BaBiO3 in Pm-3m, at 3 GPa
functional: PBEsol
remark: doubtful: the cells may differ in a second way, such as a distortion that only some of them made, so their differences needn't come from the stated change
avg. NN distance rNN: 2.338 Å
distance from bismuth to the closest atom in its first coordination shell: 2.155 Å
longest center-to-vertex distance in the Bi coordination polyhedron: 2.174 Å

rhombohedral FeNiMn₂O₆ in #146, on the lattice of FeNiTi2O6
functional: r2SCAN
avg. NN distance rNN: 1.965 Å
average distance from the Mn site to its 6 nearest neighbors: 1.950 Å

Ga5Al3Te3Se5 in P3m1, +2.4% shear strain between [11-20] and [1-100]
functional: r2SCAN+D3(BJ)
avg. NN distance rNN: 2.489 Å
distance from gallium to the closest atom in its first coordination shell: 2.414 Å
longest center-to-vertex distance in the Ga coordination polyhedron: 2.616 Å

tetragonal WNi₅Al₄ in #123, on the lattice of WIr5Al4
functional: r2SCAN
avg. NN distance rNN: 2.600 Å
mean radius of the first coordination shell around the nickel site: 2.765 Å